Calculated properties

Crystal	Symmetry	System	Functional	Remark	Result	observed
breithauptite (NiSb)	P63/mmc	+2% uniaxial strain along [0001]	r²SCAN	-	average transverse strain -0.516 %	-
La2Sb	I4/mmm	on the lattice of Ca2Sb	PBEsol	-	density of states within about 0.2 eV of the Fermi energy 1.363 states/eV per atom	-
sudburyite (PdSb)	P63/mmc	-	PBE	-	unit-cell edge length a 4.137 Å; c 5.691 Å; mass density 8.983 g/cm³; ⟨dNN⟩ 2.780 Å; shortest Sb–neighbor distance in the first coordination shell 2.780 Å; longest Sb–X distance (X = first-shell neighbor) 2.780 Å	a = 4.078, c = 5.593 Å (NiAs type), density 9.41 g/cm³ (sudburyite, X-ray density)
Fe2Ni	P-3m1	-	r²SCAN	-	density of states within about 0.2 eV of the Fermi energy 0.843 states/eV per atom; mean Fermi velocity ⟨vF⟩ 3.517 10⁵ m/s; spin polarisation in the vicinity of the Fermi level -68.67 %; maximum site-projected spin moment 2.781 Bohr magnetons	-
InGaO3	C2/m	-	PBEsol	-	heat of formation -1.73 eV atom⁻¹	-
TaRuCo2	P4/mmm	+4.5% shear strain between [001] and [110]	LDA	-	density of states within about 0.2 eV of the Fermi energy 0.980 states/eV per atom; mean Fermi velocity ⟨vF⟩ 3.400 10⁵ m/s; ΔE vs. the undeformed cell 15.48 meV per atom; τ 8.957 GPa	-
ScBi2FeO6	R3	-	PBE	doubtful	directionally averaged hole effective mass (harmonic mean) 3.073 m_e	-
HfMoZrWO8	P2	-	PBEsol	-	V/N 13.3 Å³/atom	-
Cd6PAs3	R-3m	-	PBE	-	V/N 26.3 Å³/atom	-
Al3Ga3WO12	R3	-	PBE	-	directionally averaged hole effective mass (harmonic mean) 2.221 m_e	-
Ag3SnP7	P21/m	+3% biaxial strain in the (001) plane, other dimensions held	PBEsol	-	directionally averaged hole effective mass (harmonic mean) 0.619 m_e; ΔE vs. the undeformed cell 18.47 meV per atom; mean in-plane normal stress in the tension-positive convention 4.709 GPa	-
HfZrNb2O8	Pm	-	RPBE	doubtful: it includes the strain energy of another functional's geometry	heat of formation -2.74 eV atom⁻¹	-
CdSnTe3	R3m	+4.5% uniaxial strain along [1-100]	PBEsol	-	density of states within about 0.2 eV of the Fermi energy 0.591 states/eV per atom	-
SrGa2H2	P-3m1	-	PBEsol	-	heat of formation -0.47 eV atom⁻¹	-
WMoO6	-	sheet	HSE06	doubtful	E_vac − E_CBM 7.31 eV	-
NaFe2F6	P42/mnm	-	r²SCAN	-	total magnetic moment per atom 0.00 μB per atom	-